Q: What does HSE06 hybrid DFT give for Al_Zr-Ta_Zr in monoclinic zirconium(IV) oxide (charge +1, spin 1/2, about C1 symmetry, nucleus: Ta with 7 O at 1.95 to 2.26 Å, part of the defect, 4.04 Å from the atom with the most spin) (remark: transition-metal guests' couplings missed their lab check; a lower, rearranged state exists; the PAW potential made test molecules' isotropic parts too large; the isotropic part lacks core polarization; in a test radical the isotropic part was over 25% off the all-electron value)?
A: The A_iso(¹⁸¹Ta) is 0.85 MHz.

Q: What does PBEsol on HSE06 geometries give for Ta_Hf-Hᵢ in ordered Hf₀.₅Zr₀.₅O₂ (Pc, #7) (polar orthorhombic phase, Hf and Zr in alternate (001) planes, charge -1, spin 1/2, about C1 symmetry, nucleus: Ta with 1 H at 1.82 Å and 7 O at 2.01 to 2.75 Å, part of the defect and with the most spin) (remark: transition-metal guests' couplings missed their lab check; much of the isotropic part may be the PAW potential's error; the PAW potential made test molecules' isotropic parts too large; the orbital term is left out, and may be large; the isotropic part lacks core polarization)?
A: The A_iso(¹⁸¹Ta) is -149 MHz.